{"compound": "Zn2SSe", "space_group": "P3m1", "system": "(0001) biaxial strain, ε = -0.5%", "method": "Stillinger-Weber (force field)", "E_strain [meV/atom]": 0.456, "average in-plane stress (tensile positive) [GPa]": -0.735}
{"compound": "PbSnGe4", "space_group": "Imm2", "system": "+2.25% [010]/[100] shear strain", "method": "PBEsol", "min. optical phonon freq. at Γ (imag. as negative) [cm^-1]": 29.54}
{"compound": "ScYGe", "space_group": "P4/nmm", "method": "HISS+SOC", "mean atomic volume [Å³ per atom]": 23}
{"compound": "In4N2PAs", "space_group": "I-4", "system": "-1.5% biaxial strain in the (001) plane", "method": "PBEsol", "remark": "without LO-TO splitting", "ω_max(Γ) [cm^-1]": 514}
{"compound": "AuCaSr2", "space_group": "P4mm", "method": "HSE06", "remark": "doubtful: it includes the strain energy of another functional's geometry", "E_form [eV per atom]": -0.3}
{"compound": "CsInS2", "space_group": "R-3m", "method": "r2SCAN", "orientationally averaged effective hole mass (harmonic average) [mₑ]": 0.751}
{"compound": "1T-HfTe2", "system": "P = 1.5 GPa", "method": "LDA", "min. optical phonon freq. at Γ (imag. as negative) [cm^-1]": 108.4}
{"compound": "FeLu2KO6", "space_group": "R-3", "method": "PBEsol", "mean atomic volume [Å³ per atom]": 14}